formula & symmetry & case & method & remark & result \\
\hline
bare TiN(100) & - & one impact of a neutral 25 eV O atom, incident along the normal, aimed at a point 0.1 Å from the highest Ti atom, on a line that passes 0.10 Å from Ti 0.2 Å below the top and 0.10 Å from N 2.2 Å below the top, slab at 0 K, depths below the host's highest atom, negative above it & r2SCAN molecular dynamics & the pseudopotentials make the closest collision's repulsion too high; one trajectory, not a mean & nearest-neighbor distance of the projectile at t = 0.5 fs 3.19 angstrom; nearest-neighbor distance of the projectile at t = 4.1 fs 2.55 angstrom; nearest-neighbor distance of the projectile at t = 7.6 fs 1.90 angstrom; nearest-neighbor distance of the projectile at t = 11 fs 1.26 angstrom; nearest-neighbor distance of the projectile at t = 13 fs 1.03 angstrom; nearest-neighbor distance of the projectile at t = 18.4 fs 1.78 angstrom \\
the reaction CH3C(CH2)N* → CH3C(CH)N* + H* on Ni/Si-terminated NiSi(010) (axes b < a < c) & - & - & harmonic transition-state theory on RPBE//rev-vdW-DF2 & - & log10 kf(200 °C) in s⁻¹ 1.5; log10 kf(300 °C) in s⁻¹ 3.6; log10 kf(400 °C) in s⁻¹ 5.0; log10 of the reverse reaction rate per site in s⁻¹ at unit coverages and 300 °C 4.5 \\
cubic Cu & #225 & substitutional Ti-F pair (both on Cu sites), 108-site supercell & RPBE on rescaled r2SCAN geometries & not checked against measurements; only an order of magnitude, with no vibrational entropy & log10 of the equilibrium association constant K = [XY]/([X][Y]) in dilute solution at 100 °C (pair and free-solute concentrations per host atom) 10.7; log10 of the equilibrium association constant K = [XY]/([X][Y]) in dilute solution at 400 °C (pair and free-solute concentrations per host atom) 5.9 \\
vacant O site near the interface of SiO₂ on the (001) surface of Si₀.₇₅Ge₀.₂₅ strained to Si & - & 5.7 Å into the amorphous SiO2 from interface 1, total charge 0, reaction: Si-Si + NH3 → Si-NH2 + H-Si & HISS & one path at one site in one model; an end point may not be fully relaxed; may include a change elsewhere in the stack; not checked against measurements & energy of the transition state with respect to the neutral site plus free NH₃ 0.68 eV; EFS − E(site⁰) − E(NH₃, gas) -1.77 eV \\
substitutional Hf on an In site near the amorphous HfO₂/amorphous In₂O₃ interface & - & 3.0 Å into the amorphous In2O3 from interface 1, at a site bonded to 6 O, Fermi level at the VBM of amorphous In2O3, against hcp Hf and tetragonal In & HSE06 & one site in one model; includes a wider rearrangement of the stack; not converged with the cell's size; a hybrid's energy for a metal is a doubtful reference; not checked against measurements & E_form(q = +3) -10.69 eV \\
MgO & Fm-3m & Sc on Mg's site next to Sc on Mg's site, in its lowest form at each charge & HSE06 & the pair may not be bound; the supercell may bias an open shell's anisotropy; not checked against measurements & thermodynamic transition level ε(+2/+1) relative to the valence band maximum at a hydrostatic volumetric strain of -1.5% 5.110 eV; thermodynamic transition level ε(+2/+1) relative to the valence band maximum at a hydrostatic volumetric strain of +1.5% 5.139 eV; ε(+2/+1) − E_VBM at -2% (001) biaxial strain, lowest-energy orientation 5.054 eV; ε(+2/+1) − E_VBM at +2% (001) biaxial strain, lowest-energy orientation 5.115 eV; (+2/+1) charge transition level above the VBM at -1% strain under uniaxial stress along [110], most favorable defect orientation 5.069 eV; (+2/+1) charge transition level above the VBM at +1% strain under uniaxial stress along [110], most favorable defect orientation 5.059 eV \\
wurtzite AlN & #186 & oxygen at the nitrogen position paired with carbon at the nitrogen position, charge +1, spin 1/2, about C1 symmetry, nucleus: O with 4 Al at 1.93 to 1.96 Å, part of the defect, 3.13 Å from the atom with the most spin & r2SCAN on HSE06 geometries & the sign means little, as η is near 1 & ¹⁷O quadrupole coupling constant -0.48 MHz \\
Ge-I & - & oxygen interstitial defect paired with nitrogen on a lattice site, at the measured lattice, charge -1, C1 symmetry, local vibrational mode: the 4th highest of 4 & r²SCAN & - & isotopic shift in harmonic frequency when the defect's ¹⁶O is replaced by ¹⁸O -13.5 cm^-1 \\
rhombohedral CaSi₂ & #166 & vacancy on the calcium sublattice paired with a nitrogen interstitial defect, in a hole beside the vacant site & GGA-PBEsol & not checked against measurements; probably only metastable against splitting into two defects & ΔEf relative to the most stable N site (Ca-rich limit set by E_f = 0 for a native defect) 3.41 eV; ΔEf relative to the most stable N site (Si-rich limit set by E_f = 0 for a native defect) 0.61 eV; formation energy relative to the most stable N site, at the midpoint of the chemical potential range 2.01 eV \\
amorphous InGaO_x (In/Ga = 2/1) & - & O atom (bonded to 3 In and 1 Ga at 2.00 to 2.29 Å), defect-free, quenched sample 7 & r2SCAN with semicore states & such values missed their lab check; a learned potential made the glass; the sign means little, as η is near 1 & nuclear quadrupole coupling constant C_Q of ¹⁷O -2.03 MHz \\
gaseous Hf(NMe2)3(NSi2H6) & - & name: tris(dimethylamido)(disilylamido)hafnium & ωB97M-V//ωB97X-D3(BJ) & - & ΔE_relax (cation, neutral geometry → rearranged cation geometry) -0.81 eV \\
amorphous InGaO_x (In/Ga = 1/1) & - & O atom (bonded to 3 In and 1 Ga; 3.38 Å from the defect) at an O vacancy with one H 2.4 Å away (charge -1; as H on metal; the missing O was bonded to 1 In and 2 Ga; the metals nearest to the vacant site are Ga at 1.3 Å, In at 1.9 Å, Ga at 2.2 Å, Ga at 3.6 Å and In at 3.6 Å) & HSE06 on r2SCAN geometries & such values missed their lab check; a learned potential made the glass; metals trap two of the electrons, and in HSE06 such forms are almost never as stable as charge +1 & nuclear quadrupole coupling constant C_Q of ¹⁷O 1.37 MHz \\